Calculated properties

| compound | case | method | remark | activation barrier relative to the adsorbed reactants [eV] | barrier height relative to the separated reactants [eV] | reverse activation barrier [eV] | effective activation energy Ea,eff (greatest rise from any state to any later state) [eV] |
|---|---|---|---|---|---|---|---|
| α-cristobalite SiO₂(101) slab terminated by 4.9 single Si–OH groups per nm² of surface | etch step (*O)2(*S)SiF + H(g) → (*O)2SiHF + *S• (H• breaking the Si-S back bond, from the Si side; S in place of one of the site's O neighbours), simulation box with 1.63 nm² in-plane area | r2SCAN+rVV10 | this method missed its lab check on barriers; a lower path may exist; semilocal DFT tends to lower or remove radicals' barriers | 0.36 | 0.28 | 0.13 | 0.36 |